Simulation summary

formula & system & functional & remark & result \\
\hline
titanium interstitial in amorphous Ga2O3 & total charge +4, sample mean over the set of cells & r²SCAN & a learned potential made the glass & Bader atomic charge of Ti at the migration starting point 2.34 e; total magnetic moment in the initial state of migration 0.0 μB; distance between Ti and the closest neighboring atom in the initial configuration for migration 1.81 Å; deformation energy of the glass, initial site of the hop 9.13 eV \\
bare (001) surface of C54-TiSi2 & surface Ti atom (bonded to 8 Si, and to O of the adsorbate; 0.1 Å above the adsorbate-free surface's top heavy atom) beside reacted W(CO)6 (split into C6O5W (on Si and Ti) and O (on Si and Ti)), adsorption density 0.64 nm⁻² & r2SCAN on r2SCAN+rVV10 geometries & the thin slab distorts; the surface is metastable, as it has a lower form; other products may be lower & atoms-in-molecules (AIM) charge on Ti in the ground state 1.31 e; QTAIM charge of Ti in the presence of the core hole, including the hole's charge 0.91 e \\
TiO2(110) (rutile, clean surface) & surface Ti atom (bonded to 5 O, and to N of the adsorbate; 1.2 Å below the adsorbate-free surface's top heavy atom; one of 2 alike) beside reacted Hf(NMe2)4 (split into C6H18HfN3 (on O and Ti) and C2H6N (on Ti)), adsorption density 0.87 nm⁻² & r2SCAN on r2SCAN+rVV10 geometries & other products may be lower; less sure, as electrons probably drifted into a level that the hole pulls down & QTAIM charge of Ti in the presence of the core hole, including the hole's charge 2.05 e \\
bare Ge(100) slab with p(2×2) dimer buckling & Ti atom (in Cl3Ti; bonded to 3 Cl, and to 2 Ge of the surface) of the adsorbed product of the step TiCl4 → TiCl3* + Cl*, adsorption density 0.78 nm⁻² & r2SCAN on r2SCAN+rVV10 geometries & the product may have lower forms; less sure, as electrons probably drifted into a level that the hole pulls down & QTAIM charge of Ti in the presence of the core hole, including the hole's charge 1.39 e; Bader electron gain ΔN of the adsorbate in response to core ionization (overestimates the transferred charge) 0.94 \\
amorphous Al2O3 between TiN(001) electrodes with 5.2 more O per nm² & added Ti atom (bonded to 5 O at 1.85 to 2.01 Å and 1 N at 2.27 Å; 2.2 Å into the amorphous Al2O3 from the electrode's outer plane) at Ti on Al's site (2.2 Å into the amorphous Al2O3 from the electrode's outer plane) in a stack & r²SCAN & one small model of the interface; the stack has a lower, rebuilt form & titanium net charge from Bader partitioning of the ground-state density 2.29 e; occupancy gain of the atom carrying the core hole (states within about ±1 eV of EF) 1.11 \\